BN (boron nitride) [F-43m] by PET-OMAD-S (machine-learned potential) → calculated Vickers hardness (empirical relation) 50.90 GPa, longitudinal wave speed cL in a polycrystal 15.20 km s⁻¹, polycrystalline shear wave velocity 9.788 km s⁻¹, Debye characteristic temperature from elastic data 1775 K; vs experiment: Knoop hardness 4700 kgf/mm² (cubic, HK 50), longitudinal speed of sound 16365 m/s, or 16.365 km/s (cubic, polycrystal, sintered single-phase compact), transverse speed of sound 11200 m/s (zinc blende, orientational average, inelastic X-ray scattering), Debye temperature 1700 K (zincblende)
InAl3As4 [P-43m] by PET-OMAD-S (machine-learned potential) → calculated Vickers hardness (empirical relation) 4.807 GPa, longitudinal wave speed cL in a polycrystal 4.976 km s⁻¹, polycrystalline shear wave velocity 2.732 km s⁻¹, Debye characteristic temperature from elastic data 313.9 K
Ga4NAs3 [P-43m] by PET-OMAD-S (machine-learned potential) → calculated Vickers hardness (empirical relation) 6.872 GPa, longitudinal wave speed cL in a polycrystal 5.074 km s⁻¹, polycrystalline shear wave velocity 2.866 km s⁻¹, Debye characteristic temperature from elastic data 353.2 K
B3P2N [Imm2] by PBE → calculated Vickers hardness (empirical relation) 27.69 GPa, longitudinal wave speed cL in a polycrystal 11.97 km s⁻¹, polycrystalline shear wave velocity 7.702 km s⁻¹, Debye characteristic temperature from elastic data 1180 K